[HSE06 on r2SCAN geometries] amorphous gallium zinc oxide with an atomic Ga:Zn ratio of 1:1, Ga atom (neighbours O at 1.82, 1.83, 1.83 and 1.98 Å; nearest metal Ga at 3.00 Å; 4.38 Å from the defect) at an O vacancy with one H 3.2 Å away (charge 0; as H on metal; the missing O was bonded to 2 Ga and 1 Zn; the metals nearest to the vacant site are Ga at 1.6 Å, Zn at 1.7 Å, Zn at 2.6 Å, Ga at 3.1 Å and Ga at 3.2 Å) (remark: a learned potential made the glass; this form is never the stable one in HSE06): net s spin on the atom (in its PAW sphere) = 0.001 electrons, net p spin on the atom (in its PAW sphere) = 0.002 electrons, net d spin on the atom (in its PAW sphere) = 0.001 electrons
[HSE06-D3(BJ)//r2SCAN+rVV10] (OH + H)/Si(100)-(2×1) at one pair per dimer with all OH along the same edge of the row, reaction O-H* + Zr(NMe2)4 → O-Zr(NMe2)3* + HNMe2 (first ligand exchange), cell area 1.18 nm² (remark: r2SCAN+rVV10 missed its lab check on barriers; no saddle was found; other bonds change too; the barrier from the intact adsorbed state is unknown): overall barrier (largest rise from any state to a later one, desorption included) = 1.17 eV
[optB88-vdW//rev-vdW-DF2] reaction Rh(acac)(cod)* → Rh(CH3C(O)CHC(CH2)O)(cod)* + H* on Rh(111) precovered with 10.2 Si per nm², 1.57 nm² cell, acac: acetylacetonate, cod: 1,5-cyclooctadiene (remark: the same calculation in rev-vdW-DF2 missed its lab check on clean surfaces' barriers; a bond is so stretched that an adsorbate may be little more than its pieces; an adsorbed state may be short-lived): activation barrier from the adsorbed reactant = 1.28 eV
[optB86b-vdW] PtSe2-supported PtSSe layer (S-Pt-Se bottom to top) in AbC BcA registry, anion positions in capital letters, lowest plane first, strained to remove the lattice mismatch (remark: not checked against measurements; sensitive to the choice of valence shells): energy relative to AbC AbC stacking = 67.95 meV per unit cell, interlayer spacing between the facing atomic planes = 2.988 Å
[ωB97X-D3(BJ)] reactant complex of the gas-phase abstraction Al(CH3CH(CH3)O)(CH3)2 + CF3 → Al(CH3C(CH3)O)(CH3)2 + CHF3, in the doublet electronic state: C-H distance (bond that the reaction breaks) = 1.11 Å, C-H Mayer bond order (bond that the reaction breaks) = 0.93, C-H distance (bond that the reaction forms) = 4.85 Å, C-H Mayer bond order (bond that the reaction forms) = 0.00
[r²SCAN] Ge vacancy near the SiO2/strained Si0.5Ge0.5(001) interface (in-plane lattice parameter of Si), 9.0 Å deep on the Si0.5Ge0.5 side of interface 2, site with 2 Ge and 2 Si bonds, EF = E_VBM(Si0.5Ge0.5), μ from Ge (remark: one site in one model; the defect moves or rebonds away from this site; not checked against measurements): formation energy (charge -3) = 4.27 eV
[r2SCAN+rVV10] densified amorphous SiO2, reaction Si-O + H2 → Si-H + H-O of one molecule with one Si-O bond, at one 1.65 Å bond picked for a low transition state, with the attacked Si bonded to 4 O, and the leaving O to 2 Si at an angle of 124° to the bond, with the molecule beside it, before it reacts (remark: the glass is a bond-switching model): distance from the attacked Si to the leaving O = 1.66 Å, distance from the attacked Si to the molecule's attacking H = 2.81 Å, distance from the molecule's attacking H to the transferred H = 0.74 Å, distance from the leaving O to the transferred H = 2.28 Å
[PBEsol (partly with r2SCAN force constants) + T-matrix and Boltzmann transport] AlSb in #216, zinc interstitial defect, uncharged defects, concentration 1×10^20 cm^-3 (remark: the same calculation in r2SCAN missed its lab check): mean phonon-defect scattering rate (0.5 THz) = 0.13 ns⁻¹, mean phonon-defect scattering rate (1 THz) = 5.3 ns⁻¹, mean phonon-defect scattering rate (1.5 THz) = 84 ns⁻¹, mean phonon-defect scattering rate (2 THz) = 50 ns⁻¹, mean phonon-defect scattering rate (3 THz) = 21 ns⁻¹
[non-spin-polarized r2SCAN+rVV10//rev-vdW-DF2] cyclo[CCHCH(O)CH2CH2CH]* → cyclo[CCCH2CH2CH(O)CH]* + H* on W(110) (remark: the same calculation in rev-vdW-DF2 missed its lab check; these minima needn't be the lowest): forward barrier from the local minimum just before the transition state = 0.292 eV, reverse barrier from the local minimum just after the transition state = 1.288 eV
[HSE06 (relaxed in HSE06)] O-site N in amorphous Ga-Zn mixed oxide ([Ga]:[Zn] = 1:2), O site originally coordinated by two Ga at 1.89 and 1.95 Å and two Zn at 2.09 and 2.15 Å (remark: a learned potential made the glass; not checked against measurements, and a related check on crystals missed; one site in one model; may include the glass's own relaxation): effective correlation energy U = -0.57 eV
[DD-RSH-CAM] ordered In0.25Al0.75As in #215, barium substitutional on indium, alloy with ordered site occupancies (remark: this method missed its lab check): lowest stable charge = -1 e
[LAK ΔSCF on r2SCAN geometries] amorphous In-Ga-Zn-O (In:Ga:Zn = 4:1:1), In atom (neighbours O at 2.08, 2.12, 2.18, 2.23 and 2.62 Å; H at 1.84 Å; nearest metal In at 2.96 Å; 1.84 Å from the defect) at an O vacancy holding one H (charge +1; as H on metal; the missing O was bonded to 3 In; nearest metals In at 2.1 Å, In at 2.2 Å, In at 2.9 Å, In at 3.7 Å and In at 3.7 Å) (remark: not checked against measurements; a learned potential made the glass; without the cell's charged background, about 0.2 eV higher per unit of positive charge): core-level In 3d binding-energy shift (relative to its element's mean in the defect-free film) = 0.00 eV
[r²SCAN] amorphous In-Zn oxide (In:Zn = 1:1), O atom (bonded to 1 In and 3 Zn; 2.98 Å from the defect) at an O vacancy (charge +2; the missing O was bonded to 3 In and 1 Zn; nearest metals Zn at 1.8 Å, In at 2.5 Å, In at 2.7 Å, In at 2.7 Å and Zn at 3.0 Å) (remark: such values missed their lab check; a learned potential made the glass; includes a lasting rearrangement of the glass): quadrupole coupling C_Q of ¹⁷O = -2.81 MHz, field-gradient asymmetry η = 0.35
[detailed balance with unit sticking on r2SCAN+rVV10//rev-vdW-DF2] Al(CH2CHCH2)Cl2 on Al-terminated NiAl(100) (remark: the same calculation in rev-vdW-DF2 missed its lab check on binding energies): log10 of the desorption rate constant in s⁻¹ (200 °C) = -18.4, log10 of the desorption rate constant in s⁻¹ (300 °C) = -11.8, log10 of the desorption rate constant in s⁻¹ (400 °C) = -7.2
[RPBE-D3//r2SCAN+rVV10] ZnEt2 adsorbed on bare amorphous Al2O3, coverage 0.90 per nm², reacted: split into ZnC2H5 (on O) and C2H5 (on Al), 1 Zn-C bond opened (remark: not checked against measurements; one small patch, and a learned potential made the glass; other products may be lower): reactive adsorption energy from the gas (negative if exothermic) = -1.60 eV
[r²SCAN] ordered Ga0.25Al0.75P in #215, sodium substitutional on aluminum, alloy with ordered site occupancies (remark: the spin is unsure): unpaired electrons (charge +1) = 3, unpaired electrons (charge 0) = 2, unpaired electrons (charge -1) = 1, unpaired electrons (charge -2) = 0.0, local moment on the Na atom (charge +1, in its PAW sphere) = 0.02 μB, local moment on the Na atom (charge 0, in its PAW sphere) = 0.02 μB